Task: estimate the HSE06-D3(BJ)//r²SCAN+rVV10 result for the reaction O-[C3H9Si]* + Mo(NtBu)2(NMe2)2 → O-Mo(NtBu)2(NMe2)* + [C3H9Si]NMe2 (Mo(NtBu)2(NMe2)2 = bis(tert-butylimido)bis(dimethylamido)molybdenum) at a full inhibitor layer of (dimethylamino)trimethylsilane (bound by SiMe3(NMe2) + H* → SiC3H9* + C2H7N; 2.8 per nm²), less one molecule per cell, on amorphous SiO2 with 4.1 OH per nm² (1.45 nm² cell) (remark: not checked against measurements; an unconfirmed saddle; one patch of a glass that a learned potential made; the slab has a lower form).
Answer: ETS − E(separated reactants) 1.48 eV and activation energy from the adsorbed state 2.32 eV

Q: What does r²SCAN on r²SCAN+rVV10 geometries give for the reaction Si-N + HF → Si-F + H-N of one molecule with one Si-N bond in hydrogenated amorphous silicon carbonitride (SiCN:H) with 21% H (modelled as Si46N32C26H28) (at one 1.77 Å bond picked for a low transition state, with the attacked Si bonded to 1 H and 3 N, and the leaving N to 3 Si at angles of 113° and 116° to the bond) (remark: barely checked against measurements; the glass is a bond-switching model; this glass's gap and easiest reactions may be those of defects; probably about 0.2 eV too low, to judge by coupled cluster on molecules)?
A: The E(TS) − E(free molecule) − E(empty glass) is -0.10 eV and the transition-state energy above the molecule's lowest state beside the bond is 0.26 eV.

Task: estimate the HSE06-D3(BJ)//r²SCAN+rVV10 result for the reaction N-H* + Ru(EtCp)(NC4H4) → N-Ru(EtCp)* + pyrrole (Ru(EtCp)(NC4H4) = (ethylcyclopentadienyl)(pyrrolyl)ruthenium) at a full inhibitor layer of acetic acid (bound by AcOH + NH2* → C2H3O2* + NH3; 4.3 per nm²), less one molecule per cell, on amorphous Si3N4 with 4.3 NH2 and 4.3 NH per nm² (1.16 nm² cell) (remark: not checked against measurements; its edge-sharing tetrahedra may be unusually reactive; one patch of a glass that a learned potential made; the slab has a lower form).
Answer: ETS − E(separated reactants) 1.16 eV, activation energy from the adsorbed state 2.23 eV, change in transition-state energy due to the inhibitor (inhibited − uninhibited, most favorable site on each) 0.91 eV, reaction energy with the products still adsorbed, referenced to the separated reactants 1.00 eV and ΔE_rxn (separated reactants → separated products) 2.02 eV

Q: What does optB88-vdW//r²SCAN+rVV10 give for the reaction Ru(tmm)(CO)3 → Ru(tmm)(CO)2* + CO* (Ru(tmm)(CO)3 = tricarbonyl(trimethylenemethane)ruthenium) on bare Ru(0001) (1.01 nm² cell) (remark: r2SCAN+rVV10 missed its lab check on barriers; an unconfirmed saddle)?
A: The ETS − E(separated reactants) is -3.15 eV.

Task: estimate the ωB97M-V//r²SCAN+rVV10 result for the reaction O-H* + Hf(NO3)4 → O-Hf(NO3)3* + HNO3 on amorphous HfO2 surface bearing 6.7 OH groups per nm² (1.19 nm² cell) (remark: r2SCAN+rVV10 missed its lab check on barriers; one patch of a glass that a learned potential made).
Answer: ETS − E(separated reactants) -1.65 eV

Q: What does r²SCAN+rVV10 give for the reaction HfCl4 → HfCl3* + Cl* at a full inhibitor layer of ethanol (bound by EtOH → C2H5O* + ½ H2; 5.9 per nm²) on bare molybdenum(110) (1.54 nm² cell) (remark: not checked against measurements; a higher saddle may lie on the way; from a constrained structure, not a true saddle; includes a rearrangement of the surface; the inhibitors move aside, over an unknown barrier; the top may be a constrained point on the way into the layer)?
A: The ETS − E(separated reactants) is 0.36 eV and the change in transition-state energy due to the inhibitor (inhibited − uninhibited, most favorable site on each) is 3.54 eV.

Q: What does r²SCAN+rVV10 give for the reaction [CHO2]* + MoO2Cl2 → Cl* + [CHO2]MoO2Cl* at a full inhibitor layer of HCOOH (bound by HCOOH → CHO2* + ½ H2; 5.6 per nm²), less one molecule per cell, on clean TiN(100) surface (1.78 nm² cell) (remark: not checked against measurements)?
A: The ETS − E(separated reactants) is -1.26 eV, the activation energy from the adsorbed state is 1.16 eV and the reaction energy with the products still adsorbed, referenced to the separated reactants is -1.59 eV.

Task: estimate the rev-vdW-DF2 on r²SCAN+rVV10 geometries result for the reaction Si-N + HBr → Si-Br + H-N of one molecule with one Si-N bond in amorphous Si2N2O (at one 1.73 Å bond picked for a low transition state, with the attacked Si bonded to 1 O and 3 N, and the leaving N to 3 Si at angles of 93° and 156° to the bond) (remark: barely checked against measurements; a learned potential made the glass; probably about 0.2 eV too low, to judge by coupled cluster on molecules; the highest of 2 saddles; the attacked bond doesn't fully break; a higher saddle may lie on the way).
Answer: E(TS) − E(free molecule) − E(empty glass) 1.14 eV and transition-state energy above the molecule's lowest state beside the bond 0.48 eV

Q: What does rev-vdW-DF2 on r²SCAN+rVV10 geometries give for the reaction Si-O + H2O → Si-OH + H-O of one molecule with one Si-O bond in a-SiO2 with OH:Si = 1:6 (Si36O75H6 cell) (at one 1.63 Å bond picked for a low transition state, with the attacked Si bonded to 4 O, and the leaving O to 2 Si at an angle of 138° to the bond) (remark: barely checked against measurements; the glass is a bond-switching model; probably about 0.2 eV too low, to judge by coupled cluster on molecules)?
A: The E(TS) − E(free molecule) − E(empty glass) is 0.40 eV and the transition-state energy above the molecule's lowest state beside the bond is 0.73 eV.

Task: estimate the optB88-vdW//r²SCAN+rVV10 result for the reaction O-H* + Ti(NMe2)4 → O-Ti(NMe2)3* + HNMe2 (Ti(NMe2)4 = tetrakis(dimethylamido)titanium) at a full inhibitor layer of butanethiol (bound by BuSH + OH* → C4H9S* + H2O; 2.7 per nm²) on amorphous TiO2 with 4.1 OH per nm² (1.46 nm² cell) (remark: not checked against measurements; a lower path may exist; a surface atom is drawn up, over an unknown barrier; from a constrained structure, not a true saddle; one patch of a glass that a learned potential made; the top may be a constrained point on the way into the layer).
Answer: ETS − E(separated reactants) -0.77 eV

Task: estimate the r²SCAN+rVV10 result for the reaction Ru(tmm)(CO)3 → Ru(tmm)(CO)2* + CO* (Ru(tmm)(CO)3 = tricarbonyl(trimethylenemethane)ruthenium) at a full inhibitor layer of aniline (bound by aniline → C6H6N* + ½ H2; 2.0 per nm²) on bare cobalt(0001) (1.47 nm² cell) (remark: not checked against measurements; the inhibitors move aside, over an unknown barrier; the top may be a constrained point on the way into the layer).
Answer: ETS − E(separated reactants) 0.01 eV and change in transition-state energy due to the inhibitor (inhibited − uninhibited, most favorable site on each) 2.69 eV

Q: What does r²SCAN+rVV10 give for the reaction Hf(NMe2)4 → Hf(NMe2)3* + NMe2* (Hf(NMe2)4 = tetrakis(dimethylamido)hafnium) at a full inhibitor layer of C6H6 (bound by C6H6 → C6H5* + ½ H2; 2.7 per nm²) on bare tungsten(110) (1.48 nm² cell) (remark: not checked against measurements; from a constrained structure, not a true saddle; the inhibitors move aside, over an unknown barrier)?
A: The ETS − E(separated reactants) is 2.04 eV, the activation energy from the adsorbed state is 3.00 eV and the change in transition-state energy due to the inhibitor (inhibited − uninhibited, most favorable site on each) is 5.63 eV.